First-principles data

compound & symmetry & system & theory & result \\
\hline
germanium (Ge) & - & 2D sheet & RPBE & lowest optical-branch frequency at the BZ center (negative for an imaginary mode) -143.2 cm⁻¹ \\
rhombohedral HfN₈Si₅ & R3̄m & - & PBE & lowest optical-branch frequency at the BZ center (negative for an imaginary mode) 106.7 cm⁻¹; direction-averaged optical dielectric constant 6.228 \\
BO2N & - & sheet, +0.5% uniaxial strain in its plane, at right angles to a shortest lattice vector & PBEsol & lowest optical-branch frequency at the BZ center (negative for an imaginary mode) 204.4 cm⁻¹ \\
tetragonal AlAs₃Ga₄P₂ & I4̄m2 & - & PET-OMat-S (machine-learned potential) & lowest optical-branch frequency at the BZ center (negative for an imaginary mode) 61.45 cm⁻¹ \\